First-principles data

Task: estimate the PBEsol on HSE06 geometries result for an Ag atom occupying a Ga lattice site in zinc blende GaAs (charge -1, spin 1/2, about C1 symmetry, nucleus: As with 4 Ga at 2.46 to 2.47 Å, 3.96 Å from the atom with the most spin) (remark: sensitive to the k-mesh; the isotropic part lacks core polarization; in a test radical the isotropic part was over 25% off the all-electron value).
Answer: A_iso(⁷⁵As) 20.7 MHz and b(⁷⁵As) (anisotropic hf term, A∥ = a + 2b) 15.5 MHz